- AgCrP2S6 (P2/c, monoclinic), ε_[001] = +2.4%, uniaxial: rev-vdW-DF2 (remark: not the ground state; doubtful) hole effective mass (harmonic mean over directions) 1.105 m_0
- HfIrSi (Pnma): r2SCAN average volume per atom 15.7 Å^3/atom
- TaPt3Se8 (C2/m, monoclinic): r2SCAN+D3(BJ) unit-cell parameter a 23.61 Å, b-axis length 3.675 Å, c-axis lattice parameter 6.365 Å, theoretical density 8.728 g/cm³, average distance from each atom to its closest neighbor 2.527 Å, angle between the a and c axes of the conventional cell 105.6 °
- Cs2N3Cl (P4/mbm, tetragonal): r2SCAN compression modulus 18 GPa
- LaPtGaO6 (P312, trigonal): rev-vdW-DF2 (remark: doubtful: it includes the strain energy of another functional's geometry) ΔHf -1.77 eV/atom
- MnFeGe2 (P4/mmm, tetragonal), -2.25% equibiaxial strain in (100), other strain components zero: N12 electronic DOS in a window of about ±0.2 eV centered on the Fermi energy 0.752 states/eV per atom, mean Fermi velocity ⟨vF⟩ 2.975 10⁵ m/s, spin polarization around the Fermi energy -30.74 %, largest single-site spin moment (m_max) 0.542 μ_B, strain-induced change in total energy 20.64 meV/atom, ⟨σ∥⟩ (tension positive) -12.37 GPa
- AlGa2 (I4/mmm, tetragonal), using the InGa2 cell parameters: r2SCAN+SOC electronic DOS in a window of about ±0.2 eV centered on the Fermi energy 0.398 states/eV per atom
- NiTl2F6 (P-3m1), on the lattice of PdTl2F6: r2SCAN compression modulus 19 GPa
- AlB2-type NbB2 (P6/mmm, hexagonal), +2.4% biaxial strain parallel to (10-10): LDA calculated VBM–CBM gap 0.00 eV; vs experimental value: unstrained NbB2 (AlB2 type, P6/mmm): band gap = 0 eV (a metal, no gap)
- SrRuFeO6 (P-31c, trigonal), -1.5% biaxial strain parallel to (0001): r2SCAN (remark: doubtful: two programs disagree under PBEsol) strain-induced change in total energy 4.695 meV/atom
- CsAsS3 (Immm): HSE06 calculated smallest valence-to-conduction band gap at the same k-point 2.700 eV
- GdNbO4 (I41/a): r2SCAN hole effective mass (harmonic mean over directions) 1.974 m_0, largest single-site spin moment (m_max) 6.750 μ_B